First-principles data

rev-vdW-DF2//r2SCAN+rVV10 run on SiMe3(NMe2) adsorbed on hydroxylated monoclinic HfO2(-111), with 2.3 terminal OH, 2.3 bridging OH and 2.3 H2O per nm², coverage 0.76 × 10¹⁴ cm⁻², molecular state (remark: not checked against measurements) finished: adsorption energy (negative if bound) = -0.66 eV
HSE06-D3//r2SCAN+rVV10 run on Hf(OiPr)4 adsorbed on Si(100)-(2×1), with one H on each dimer atom, coverage 0.42 × 10¹⁴ cm⁻², molecular state (remark: not checked against measurements; counts from the monomer, though the vapour can be largely dimers) finished: adsorption energy (negative if bound) = -0.94 eV